First-principles data

When NiPdSi4 (P4/mmm) is calculated with PBEsol (remark: doubtful: the cell and its end members may not have kept one structure), the alloy formation enthalpy from the Fm-3m parent compounds NiSi2 and PdSi2 is 13.41 meV/atom. When NiPd3Si8 (Pm-3m) is calculated with HSE06 (remark: doubtful), the alloy formation enthalpy from the Fm-3m parent compounds NiSi2 and PdSi2 is 10.25 meV/atom.